Within HSE06 hybrid DFT, Au1 W1 (#67) (on the lattice of NbAu) (remark: without LO-TO splitting) is found to have a highest-frequency Γ mode without LO–TO splitting of 171 1/cm.
Al3 Cu1 Ga1 In1 O8 (#160) was studied in PET-MAD-S 1.6 (machine-learned potential) (remark: without LO-TO splitting), where its highest-frequency Γ mode without LO–TO splitting equals 766 1/cm.
Within vdW-DF2, B19 MoIr (Pmma) (+2% biaxial strain in the (001) plane, other dimensions held) (remark: doubtful: differences from other cells or methods may come from unequal k-meshes, smearings or other settings; without LO-TO splitting) is found to have a highest-frequency Γ mode without LO–TO splitting of 182 1/cm.
Within DFT (PBEsol), Y$_{2}$C (diyttrium carbide) (#194) (remark: without LO-TO splitting) is found to have a highest-frequency Γ mode without LO–TO splitting of 436 1/cm.
Within MEAM (force field), Ni1 Pt1 (#166) (+1% biaxial strain in the (11-20) plane, other dimensions held) (remark: without LO-TO splitting) is found to have a highest-frequency Γ mode without LO–TO splitting of 216 1/cm.
Within r2SCAN meta-GGA, Ga2 La1 Ni1 Zn1 (#119) (remark: without LO-TO splitting) is found to have a highest-frequency Γ mode without LO–TO splitting of 227 1/cm.
Hg2PdCu3 (P-3m1) was studied in HSE06 hybrid DFT (remark: without LO-TO splitting), where its highest-frequency Γ mode without LO–TO splitting equals 171 1/cm.
Within r2SCAN meta-GGA, Al3PAs2 (P63mc) (-3% uniaxial strain along [1-100]) (remark: without LO-TO splitting) is found to have a highest-frequency Γ mode without LO–TO splitting of 464 1/cm.
Within r2SCAN meta-GGA, HgZn3S3Te (R3m) (-0.8% uniaxial strain along [1-100]) (remark: doubtful: the cells may differ in a second way, such as a distortion that only some of them made, so their differences needn't come from the stated change; without LO-TO splitting) is found to have a highest-frequency Γ mode without LO–TO splitting of 327 1/cm.
Au1 K5 O2 Se1 (#123) (on the lattice of K5AuO2Te) was studied in r2SCAN meta-GGA (remark: without LO-TO splitting), where its highest-frequency Γ mode without LO–TO splitting equals 585 1/cm.
Cs2Ag2SeTe (P4mm) was studied in SevenNet-0 (machine-learned potential) (remark: without LO-TO splitting), where its highest-frequency Γ mode without LO–TO splitting equals 99 1/cm.
Within r2SCAN meta-GGA, Be1 Li1 O4 V1 (#82) (remark: without LO-TO splitting) is found to have a highest-frequency Γ mode without LO–TO splitting of 890 1/cm.
SrS3 (Aea2) was studied in PET-OMAD-S (machine-learned potential) (remark: without LO-TO splitting), where its highest-frequency Γ mode without LO–TO splitting equals 470 1/cm.
Within r2SCAN meta-GGA, Ga2 Mg1 N4 Si1 (#25) (remark: without LO-TO splitting) is found to have a highest-frequency Γ mode without LO–TO splitting of 896 1/cm.
Within PET-OMAD-S (machine-learned potential), Hf1 Mg1 N4 Sc2 (#10) (+1% uniaxial strain along [100]) (remark: without LO-TO splitting) is found to have a highest-frequency Γ mode without LO–TO splitting of 679 1/cm.
Cd1 Si1 Sr1 (#194) was studied in PET-MAD-S 1.6 (machine-learned potential) (remark: without LO-TO splitting), where its highest-frequency Γ mode without LO–TO splitting equals 273 1/cm.